Calculated properties

1. adsorbate-free Al(111), Cl atom (bonded to Si) of intact adsorbed SiHCl3, adsorbed at a surface density of 0.91 × 10¹⁴ per cm²: RPBE ΔSCF on r2SCAN+rVV10 geometries (remark: not checked against measurements; partly dissociated, with a bond stretched by over 18%; at best metastable, as a reacted form is lower; a charge-transfer final state, so the main line may lie higher) Cl 2p3/2 binding energy shift relative to Cl bonded to Si in gas-phase SiHCl3 (work function of the adsorbate-free surface added) -3.35 eV
2. clean (001)-oriented C54 TiSi2 surface, Cl atom (bonded to Ti of the surface; one of 2 alike) of reacted SiCl2 (split into Si (on Si and Ti) and 2 × Cl (on Ti)), adsorbed at a surface density of 0.64 × 10¹⁴ per cm²: RPBE ΔSCF on r2SCAN+rVV10 geometries (remark: not checked against measurements; the thin slab distorts; the surface is metastable, as it has a lower form; other products may be lower) Cl 2p3/2 binding energy shift relative to Cl bonded to Si in gas-phase SiCl2 (work function of the adsorbate-free surface added) -4.40 eV
3. hydroxylated monoclinic HfO2(-111) surface (2.3 terminal OH/nm², 2.3 bridging OH/nm²), Cl atom (in Cl3Ge; bonded to Ge) of reacted GeCl4 (split into Cl3Ge (on Hf and O) and Cl (on Hf)), adsorbed at a surface density of 0.76 × 10¹⁴ per cm²: r2SCAN ΔSCF on r2SCAN+rVV10 geometries (remark: not checked against measurements; other products may be lower) Cl 2p3/2 binding energy minus that of Cl bonded to Ge in gaseous GeCl4 -2.86 eV, Cl 2p3/2 BE shift, initial-state part (reference: Cl bonded to Ge in gas-phase GeCl4) -1.61 eV, final-state component ΔE_final of the Cl 2p3/2 shift from Cl bonded to Ge in GeCl4 gas -1.25 eV
4. clean In0.5Ga0.5As(110), Cl atom (bonded to As and In of the surface) of reacted ClF3 (split into Cl (on As and In), F (on Ga), F (on In) and F (on Ga and In)), adsorbed at a surface density of 0.69 × 10¹⁴ per cm²: PBEsol ΔSCF on r2SCAN+rVV10 geometries (remark: not checked against measurements; the alloy is an ordered stand-in; other products may be lower) Cl 2p3/2 binding energy shift relative to Cl bonded to 3 F in gas-phase ClF3 -8.88 eV
5. hydroxyl-terminated beta-Ga2O3 (010) surface carrying 5.8 OH/nm² at terminal sites and 5.8 OH/nm² at bridging sites, Cl atom (bonded to Ga of the surface; accepting 3 H bonds from O) of reacted HCl (split into Cl (on Ga) and H (on O)), adsorbed at a surface density of 0.73 × 10¹⁴ per cm²: HSE06 ΔSCF on r2SCAN+rVV10 geometries (remark: not checked against measurements; other products may be lower) Cl 2p3/2 binding energy minus that of Cl bonded to H in gaseous HCl -4.04 eV
6. GaN(10-10) with one NH2 on each surface Ga atom and one H on each surface N atom, Cl atom (bonded to Mo; Cl-Mo 2.32 Å) of intact adsorbed MoO2Cl2, adsorbed at a surface density of 1.01 × 10¹⁴ per cm²: HSE06 ΔSCF on r2SCAN+rVV10 geometries (remark: not checked against measurements) Cl 2p3/2 binding energy minus that of Cl bonded to Mo in gaseous MoO2Cl2 -3.93 eV
7. adsorbate-free Pd(111), Cl atom (in Cl2Si; bonded to Si; one of 2 alike) of reacted SiH2Cl2 (split into Cl2Si (on Pd) and 2 × H (on Pd)), adsorbed at a surface density of 0.95 × 10¹⁴ per cm²: PBEsol ΔSCF on r2SCAN+rVV10 geometries (remark: not checked against measurements; other products may be lower) Cl 2p3/2 binding energy shift relative to Cl bonded to Si in gas-phase SiH2Cl2 (work function of the adsorbate-free surface added) -2.45 eV
8. clean NiAl(110), Cl atom (bonded to W, and to Al of the surface; Cl-W 2.72 Å, Cl-surface Al 2.27 Å) of intact adsorbed WOCl4, adsorbed at a surface density of 1.08 × 10¹⁴ per cm²: RPBE ΔSCF on r2SCAN+rVV10 geometries (remark: not checked against measurements; partly dissociated, with a bond stretched by over 18%) Cl 2p3/2 binding energy shift relative to Cl bonded to W in gas-phase WOCl4 (work function of the adsorbate-free surface added) -2.90 eV
9. adsorbate-free Pt(111), Cl atom (in Cl4W; bonded to W; one of 3 alike) of the adsorbed product of the step WCl5 → WCl4* + Cl*, adsorbed at a surface density of 0.94 × 10¹⁴ per cm²: RPBE ΔSCF on r2SCAN+rVV10 geometries (remark: not checked against measurements; the program warned about the relaxation's electronic state; the product may have lower forms) Cl 2p3/2 binding energy shift relative to Cl bonded to H in gas-phase HCl (work function of the adsorbate-free surface added) -3.75 eV
10. α-cristobalite SiO2 (101) with silanol number αOH = 4.9 nm⁻² (single silanols), Cl atom (in Cl3HOV; bonded to V; one of 2 alike) of the adsorbed product of the step O-H* + VOCl3 → O-VCl3(OH)*, adsorbed at a surface density of 0.61 × 10¹⁴ per cm²: HSE06 ΔSCF on r2SCAN+rVV10 geometries (remark: not checked against measurements; the product may have lower forms) Cl 2p3/2 binding energy minus that of Cl bonded to V in gaseous VOCl3 -1.64 eV
11. clean GaAs(110), Cl atom (in Cl2HSi; bonded to Si; one of 2 alike) of reacted SiHCl3 (split into Cl2HSi (on As) and Cl (on Ga)), adsorbed at a surface density of 0.74 × 10¹⁴ per cm²: HSE06 ΔSCF on r2SCAN+rVV10 geometries (remark: not checked against measurements; other products may be lower) Cl 2p3/2 binding energy minus that of Cl bonded to Si in gaseous SiHCl3 -1.74 eV
12. bare Si(111) reconstructed 2×2 with adatoms and rest atoms, Cl atom (in Cl3Zr; bonded to Zr; one of 3 alike) of reacted ZrCl4 (split into Cl3Zr (on Si) and Cl (on Si)), adsorbed at a surface density of 0.65 × 10¹⁴ per cm²: PBEsol ΔSCF on r2SCAN+rVV10 geometries (remark: not checked against measurements; the real surface's full reconstruction is left out; other products may be lower) Cl 2p3/2 binding energy minus that of Cl bonded to Zr in gaseous ZrCl4 -2.50 eV
13. hydroxylated wurtzite ZnO(0001) (5.6 bridging OH/nm²), Cl atom (in Cl2HSi; bonded to Si; Cl-Si 2.04 Å) of reacted SiHCl3 (split into Cl2HSi (on O) and Cl (on Zn)), adsorbed at a surface density of 0.92 × 10¹⁴ per cm²: r2SCAN ΔSCF on r2SCAN+rVV10 geometries (remark: not checked against measurements; the slab has an unscreened polarization field; other products may be lower) Cl 2p3/2 binding energy minus that of Cl bonded to Si in gaseous SiHCl3 -3.18 eV, Cl 2p3/2 BE shift, initial-state part (reference: Cl bonded to Si in gas-phase SiHCl3) -2.13 eV, final-state component ΔE_final of the Cl 2p3/2 shift from Cl bonded to Si in SiHCl3 gas -1.05 eV
14. surface-hydroxylated anatase TiO2(001) (4.7 OH_t/nm²), Cl atom (bonded to Si, and to Ti of the surface; one of 2 alike) of intact adsorbed SiCl4, adsorbed at a surface density of 0.78 × 10¹⁴ per cm²: r2SCAN ΔSCF on r2SCAN+rVV10 geometries (remark: not checked against measurements; the real surface's full reconstruction is left out) Cl 2p3/2 binding energy minus that of Cl bonded to Si in gaseous SiCl4 -2.02 eV, Cl 2p3/2 BE shift, initial-state part (reference: Cl bonded to Si in gas-phase SiCl4) -0.25 eV, final-state component ΔE_final of the Cl 2p3/2 shift from Cl bonded to Si in SiCl4 gas -1.77 eV
15. adsorbate-free Ta(110), Cl atom (in BCl; bonded to B) of reacted BCl3 (split into BCl (on Ta) and 2 × Cl (on Ta)), adsorbed at a surface density of 0.81 × 10¹⁴ per cm²: PBEsol ΔSCF on r2SCAN+rVV10 geometries (remark: not checked against measurements; other products may be lower) Cl 2p3/2 binding energy shift relative to Cl bonded to B in gas-phase BCl3 (work function of the adsorbate-free surface added) -3.42 eV
16. bare Cu(100), Cl atom (bonded to 4 Cu of the surface) of reacted SiHCl3 (split into Cl2HSi (on Cu) and Cl (on Cu)), coverage 0.99 per nm²: PBEsol ΔSCF on r2SCAN+rVV10 geometries (remark: not checked against measurements; other products may be lower) Cl 2p3/2 binding energy shift relative to Cl bonded to Si in gas-phase SiHCl3 (work function of the adsorbate-free surface added) -3.22 eV
17. Al2O3 (amorphous, 7.2 surface OH per nm²), Cl atom (bonded to Ta) of intact adsorbed TaCl5, adsorbed at a surface density of 0.90 × 10¹⁴ per cm²: PBEsol ΔSCF on r2SCAN+rVV10 geometries (remark: not checked against measurements; one small patch, and a learned potential made the glass; the surface is metastable, as it has a lower form; a bond of the surface opens) ΔBE Cl 2p3/2 vs. gaseous TaCl5 reference averaged over 5 Cl atoms bonded to Ta -3.22 eV
18. hydrogen-terminated 4H-SiC(0001) with a single Si–H bond on every outermost Si atom, Cl atom (in ClF, which has no bond to the surface; bonded to F) of reacted ClF3 (split into ClF (with no bond to the surface) and 2 × F (on Si)), adsorbed at a surface density of 1.02 × 10¹⁴ per cm²: HSE06 ΔSCF on r2SCAN+rVV10 geometries (remark: not checked against measurements; other products may be lower; less sure, as electrons probably drifted into a level that the hole pulls down; a charge-transfer final state, so the main line may lie higher) Cl 2p3/2 binding energy shift relative to Cl bonded to 3 F in gas-phase ClF3 -7.86 eV
19. bare CoSi2(111), ending in a Si-Co-Si trilayer, Cl atom (bonded to Al, and to Si of the surface; one of 2 alike) of intact adsorbed AlMeCl2, coverage 0.91 per nm²: RPBE ΔSCF on r2SCAN+rVV10 geometries (remark: not checked against measurements; at best metastable, as a reacted form is lower) core-level Cl 2p3/2 binding-energy shift (relative to Cl bonded to Al in gaseous AlMeCl2, after adding the adsorbate-free surface's work function) -1.73 eV
20. O-covered Ir(111) (0.25 ML, fcc sites, 2×2), Cl atom (bonded to Ir of the surface) of reacted WOCl4 (split into Cl3OW (on Ir and O) and Cl (on Ir)), adsorbed at a surface density of 0.98 × 10¹⁴ per cm²: RPBE ΔSCF on r2SCAN+rVV10 geometries (remark: not checked against measurements; other products may be lower) Cl 2p3/2 binding energy shift relative to Cl bonded to W in gas-phase WOCl4 (work function of the adsorbate-free surface added) -3.45 eV
21. bare monoclinic ZrO2(-111), Cl atom (bonded to Mo; Cl-Mo 2.28 Å) of intact adsorbed MoOCl4, coverage 0.75 per nm²: HSE06 ΔSCF on r2SCAN+rVV10 geometries (remark: not checked against measurements; partly dissociated, with a bond stretched by over 18%) Cl 2p3/2 binding energy minus that of Cl bonded to Mo in gaseous MoOCl4 -1.67 eV
22. bare Co(0001), Cl atom (in Cl4W; bonded to W, and to 2 Co of the surface; Cl-W 2.40 Å, Cl-surface Co 2.53 to 2.61 Å) of reacted WCl6 (split into Cl4W (on Co) and 2 × Cl (on Co)), coverage 1.19 per nm²: RPBE ΔSCF on r2SCAN+rVV10 geometries (remark: not checked against measurements; other products may be lower) Cl 2p3/2 binding energy shift relative to Cl bonded to W in gas-phase WCl6 (work function of the adsorbate-free surface added) -1.95 eV
23. pristine β-Si3N4(0001), Cl atom (in Cl2Si; bonded to Si) of the adsorbed product of the step SiCl3* → SiCl2* + Cl* (earlier: Si2Cl6 dissociates at its bond to SiCl3; SiCl3 = trichlorosilyl), adsorbed at a surface density of 0.67 × 10¹⁴ per cm²: PBEsol ΔSCF on r2SCAN+rVV10 geometries (remark: not checked against measurements; the surface is metastable, as it has a lower form; the product may have lower forms) Cl 2p3/2 binding energy minus that of Cl bonded to Si in gaseous Si2Cl6 -1.08 eV
24. AlN(10-10) with one NH2 on each surface Al atom and one H on each surface N atom, Cl atom (bonded to Ti; one of 4 alike) of intact adsorbed TiCl4, adsorbed at a surface density of 1.08 × 10¹⁴ per cm²: PBEsol ΔSCF on r2SCAN+rVV10 geometries (remark: not checked against measurements) Cl 2p3/2 binding energy minus that of Cl bonded to Ti in gaseous TiCl4 -3.65 eV